DFT results

| Crystal | Symmetry | Case | Theory | Remark | Result |
|---|---|---|---|---|---|
| gaseous RhFCl | - | name: chlorofluororhodium | ωB97M-V without VV10//ωB97X-D3(BJ) | - | total dipole moment 0.35 D |
| reactant-side complex on the gas-phase pathway from Si(CH$_{3}$)$_{3}$(OCH$_{3}$) + cyclo[OSiH$_{2}$OSiH$_{2}$] to Si(CH$_{3}$)$_{3}$(OSiH$_{2}$OSiH$_{2}$OCH$_{3}$) | - | singlet; second reactant: a molecular model of a siloxane ring of two Si; surface modeled: silica | PW6B95-D3(BJ)//ωB97X-D3(BJ) | not checked against measurements | ΔH(298 K) relative to separated reactants -31.0 kJ mol⁻¹ |
| Rh(CH$_{3}$)(PF$_{3}$)$_{2}$* + H* → Rh(PF$_{3}$)$_{2}$* + CH$_{4}$* on RhAl(110) (Al/Rh termination) | - | - | harmonic transition-state theory on RPBE//rev-vdW-DF2 | - | log10 of the forward rate constant in site⁻¹ s⁻¹ at 200 °C and unit coverages 9.1; log10 of the forward rate constant in site⁻¹ s⁻¹ at 300 °C and unit coverages 9.9; log10 of the forward rate constant in site⁻¹ s⁻¹ at 400 °C and unit coverages 10.4; log10 of the reverse rate coefficient in s⁻¹ per surface site at 300 °C, for unit coverages of the reacting species -2.4 |
| SnO$_{2}$:Zr (P42/mnm, 4.17% of the Sn sublattice, [Zr] = 1.1×10²¹ cm⁻³) | - | periodic neutral impurities, r2SCAN lattice of the undoped host, spin-orbit coupling neglected | DFT-r2SCAN | not checked against measurements | electron–dopant coupling strength (RMS matrix element × cell volume, Δk = 0.65 Å⁻¹, 1.50 eV from the CB edge) 62 eV Å³ |
| Si3Ge (P-4m2) with Te on 6.25% of the Ge sites (7.5×10²⁰ cm⁻³) | - | ordered alloy, periodic array of neutral dopants, at the undoped r2SCAN lattice, no spin-orbit coupling | DFT-r2SCAN | not checked against measurements | Fermi level position above the conduction band edge of the undoped host in the rigid-band approximation (RBA) at the same electron count 0.539 eV; density of states at E$_{F}$ with the host bands unperturbed and E$_{F}$ shifted to give the same electron concentration 7e+21 per eV per cm³ |
| Al atom dissolved interstitially in amorphous CaMgSi$_{2}$O$_{6}$ | - | defect charge +2, energetically preferred site of each cell, arithmetic mean over cells | DFT-r2SCAN | a learned potential made the glass; charge or spin leaves the guest in some cells | Q$_{B}$(Al) 2.30 e; total spin moment M$_{tot}$ 1 μB |
| ZB indium arsenide | - | palladium-on-indium substitution (Pd$_\text{In}$), chemical potentials referenced to the elemental phases | rev-vdW-DF2 with HSE06 band edges | a lower state may be missing; not checked against measurements | defect formation energy with E$_{F}$ halfway between the VBM and CBM 1.37 eV; stable charge state q at midgap E$_{F}$ 0.00 e |
| amorphous HfO2 with 6.7 OH per nm² | - | reaction O-H* + HfCl4 → O-HfCl3* + HCl at a full inhibitor layer of trimethoxy(phenyl)silane (bound by SiPh(OMe)3 + H* → SiC8H11O2* + CH4O; 2.5 per nm²), less one molecule per cell,, 1.19 nm² cell | r2SCAN+rVV10 | one patch of a glass that a learned potential made; the reference layer relaxed to a lower form | q$_{Bader}$ of the reacting H atom at the transition state 0.45 e; q$_{Bader}$ of the reacting Hf atom at the transition state 2.58 e; q$_{Bader}$ of the reacting Cl atom at the transition state -0.53 e |
| silicon-I | - | hydrogen–platinum complex (H$_\text{i}$–Pt$_\text{Si}$), net magnetization 0 μB (q = +1), 1 μB (q = 0) | HISS | - | mass-weighted displacement ΔQ between charge states +1 and 0 3.70 amu^½ Å; peak atomic displacement for the +1/0 charge-state pair 0.60 Å |
| interface of hexagonal close-packed osmium (0001) with face-centered cubic copper (111) | - | stacking from bottom to top, 13:16 coincidence cell, strain ≤ 1.2%, close-packed rows rotated by 14° from one crystal to the next | DFT-PBEsol | the same calculation in r2SCAN missed its lab check; an idealized interface | work of adhesion between the lower Os and the upper Cu 3.83 J/m^2 |
| Cu2O(100) with 5.6 bridging OH per nm² (a model of copper's native oxide) | - | H2 adsorbed, 1.43 nm² cell | transition-state theory on rev-vdW-DF2//r2SCAN+rVV10 | not checked against measurements | decadic logarithm of the molecular desorption rate constant in s⁻¹ at 150 °C 12.5; decadic logarithm of the molecular desorption rate constant in s⁻¹ at 250 °C 12.4; decadic logarithm of the molecular desorption rate constant in s⁻¹ at 350 °C 12.4; decadic logarithm of the molecular desorption rate constant in s⁻¹ at 450 °C 12.3 |
| interstitial H near the interface of GeO2 on Ge(001) | - | 0.8 Å into the amorphous GeO2 from interface 1, bonded to 1 O at charge +1, bonded to 1 O at charge -1 | TASK | one site in one model; a metastable level in HSE06; includes a wider rearrangement of the stack; the H stays a proton, with its electrons on the stack's own atoms; the same calculation in HSE06 missed its lab check | Fermi energy relative to the Ge VBM at which charge states 0 and -1 are equally stable 0.25 eV |
| Σ43 (761)[-111] symmetric tilt grain boundary in fcc Rh | - | - | DFT-PBEsol | the same calculation in r2SCAN missed its lab check; a lower structure may exist; may depend on the cell's size | σ$_{GB}$ (grain boundary energy) 1.468 J/m^2 |
| single Pd atom on freestanding pristine monolayer 1T-HfS$_{2}$ | - | - | r2SCAN+rVV10 | this method missed its lab check | binding energy at the most stable site, relative to the free atom (positive = bound) 3.67 eV; ΔE at the most stable site vs. bulk Pd 0.77 eV |
| monoclinic ordered Sc$_{0.125}$Al$_{0.875}$N | Cm, no. 8 | ruthenium interstitial defect (Ru$_\text{i}$), ordered alloy, chemical potentials referenced to the elemental phases | DFT-HSE06 | a lower state may be missing; a hybrid suits this metal reservoir poorly; not checked against measurements | defect formation energy with E$_{F}$ halfway between the VBM and CBM 5.54 eV; stable charge state q at midgap E$_{F}$ 2 e; formation energy in the +3 charge state with the Fermi level at the valence band maximum -0.81 eV; formation energy in the +2 charge state with the Fermi level at the valence band maximum 0.17 eV; formation energy in the +1 charge state with the Fermi level at the valence band maximum 3.43 eV; formation energy in the 0 charge state with the Fermi level at the valence band maximum 7.01 eV |
| methylated amorphous SiO2 (a model of SiOCH), with 2.8 Si-CH3 and 1.4 OH per nm² | - | trimethylamine adsorbed, 1.45 nm² cell | optB88-vdW//r2SCAN+rVV10 | not checked against measurements; one patch of a glass that a learned potential made; the slab may have a lower form | non-dissociative adsorption energy (negative if bound) -0.92 eV |